{"formula": "BaCd2P2", "sg": "P-3m1", "xc": "r²SCAN+rVV10", "net magnetization [μB per atom]": 0.00}
{"formula": "Cd2Sr2SbAsF2", "sg": "No. 160", "xc": "r²SCAN+rVV10", "net magnetization [μB per atom]": 0.00}
{"formula": "magnetoplumbite-type Al6Ga6SrO19", "xc": "DFT-r2SCAN", "net magnetization [μB per atom]": 0.00}